Calculated properties

formula, case, functional, remark, "piezoelectric constant d33,f of a clamped film (along its normal) [pm/V]"
Ca/Zr co-substituted wurtzite AlN with cation-site fractions of 16.7% Ca and 16.7% Zr, "(0001)-oriented film at +3% biaxial strain, single Al32Ca8Zr8N48 special quasirandom structure, monodomain", r2SCAN meta-GGA, the same calculation in r2SCAN+rVV10 missed its lab check, 14.00
polar orthorhombic (Pca21) ZrO2 with Ce on 6.25% of the cation sites, "single-domain (001) epitaxial film at -3% in-plane biaxial strain, single Zr30Ce2O64 SQS, 1 ∥ long axis, 3 ∥ polarization defined relative to the fluorite phase", DFT-LDA, not checked against measurements; functionals disagree widely, -2.34
Mg-doped polar orthorhombic ZrO2 (Pca2₁) with Mg on 3.12% of cation sites and charge-compensating vacancies on 1.56% of O sites, "single-domain (001) epitaxial film at -3% in-plane biaxial strain, single Zr31MgO63 SQS, 1 ∥ long axis, 3 ∥ polarization defined relative to the fluorite phase", GGA-PBEsol, not checked against measurements; functionals disagree widely, -0.57
wz-AlN with a cation-site Sc concentration of 25%, "(0001)-oriented film at 0% biaxial strain, single Al36Sc12N48 special quasirandom structure, monodomain", r2SCAN+rVV10, not checked against measurements, 9.06
polar orthorhombic (Pca21) HfO2 with Ca on 3.12% of the cation sites and compensating vacancies on 1.56% of the O sites, "(001) film at +2% biaxial strain, one quasi-random Hf31CaO63 cell, single domain, axis 1 the long one and 3 along the polarization as counted from fluorite", DFT-LDA, not checked against measurements, -5.35
Sc-doped polar orthorhombic HfO2 (Pca2₁) with Sc on 6.25% of cation sites and charge-compensating vacancies on 1.56% of O sites, "single-domain (001) epitaxial film at +2% in-plane biaxial strain, single Hf30Sc2O63 SQS, 1 ∥ long axis, 3 ∥ polarization defined relative to the fluorite phase", GGA-PBEsol, not checked against measurements, -5.26
wz-AlN with a cation-site Lu concentration of 33.3%, "(0001)-oriented film at -3% biaxial strain, single Al32Lu16N48 special quasirandom structure, monodomain", GGA-PBEsol, the same calculation in r2SCAN+rVV10 missed its lab check, 4.96
wurtzite GaN with B on 4.17% of the cation sites, "(0001) film at -2% biaxial strain, one quasi-random Ga46B2N48 cell, single domain", r2SCAN meta-GGA, the same calculation in r2SCAN+rVV10 missed its lab check, 0.97